DFT results

When Na₃LiZr₂O₆ (space group C2/m) is calculated with r²SCAN, the electron effective mass is 1.30 m0. When Ni2GeP (space group Pbcm) is calculated with r²SCAN, the R at λ = 450 nm is 46 %, the R at λ = 550 nm is 58 %, the R at λ = 633 nm is 61 % and the R at λ = 650 nm is 62 %. When SrNiPdAs₂ (space group I4/mmm) is calculated with r²SCAN, the compression modulus is 100 GPa. When Ca₂Rh₃ZnAs₄ (space group P-4m2) is calculated with r²SCAN, the hyperbolic bandwidth is 0.00 eV and the mean imaginary part of the interband dielectric function from 800 to 2500 nm is 30. We ran r²SCAN+rVV10 on Rb₂CdP₂S₆ (space group P2₁/c) and found that its electron effective mass is 0.88 m0. We ran r²SCAN on Y3Ag2Zn4 (space group C2/m) and found that its 400–700 nm absorption cross section per volume of a sphere in water in the small-particle limit is 36 μm²/μm³ and its 700–1350 nm absorption cross section per volume of a sphere in water in the small-particle limit is 4.7 μm²/μm³. When SrLaFeRuO₆ (space group Pc) is calculated with r²SCAN+U, the elastic constant C46 is -1.5 GPa. We ran r²SCAN on LTO La₂CuO₄ and found that its ΔE_hull is 25 meV/atom, its cohesive energy of the solid is 6.15 eV/atom and its mass density is 7.05 g/cm3. In experiments on La2CuO4 (Cmce), the density is 7.03 g/cm³ (single crystal, annealed in N2).